diamond cubic Si (Fd-3m), C interstitial defect (C_i), charge +1, spin 1/2, about C2v symmetry, nucleus: Si with 4 Si at 2.35 to 2.36 Å, 7.02 Å from the atom with the most spin, mean of 4 alike / PBEsol on HSE06 geometries (remark: another electronic state than HSE06's) / net spin on the atom (in its Voronoi cell) 0.008 electrons
4H-SiC (P63mc), W interstitial defect (W_i), 4H polytype, charge +3, spin 1/2, about Cs symmetry, nucleus: W with 6 C at 1.98 to 2.48 Å and 5 Si at 2.25 to 2.50 Å, part of the defect and with the most spin / r2SCAN on HSE06 geometries / net spin on the atom (in its Voronoi cell) 0.392 electrons